DFT (PBEsol) gives CdMnPI (space group Cm, no. 8) a lattice constant a of 6.626 Å, a lattice constant b of 3.945 Å, a lattice constant c of 7.955 Å, a density of 5.696 g/cm³, a mean distance to the nearest neighbour of 2.494 Å and a β of the conventional cell of 114.2 °. DFT (PBE) predicts that TiWO5 (space group Pmn21) (-2% uniaxial strain along [010]) has a lattice constant a of 3.808 Å, a lattice constant b of 3.861 Å, a lattice constant c of 12.72 Å, a density of 5.535 g/cm³, a mean distance to the nearest neighbour of 1.814 Å and a shortest distance from O to its first shell of neighbours of 1.699 Å.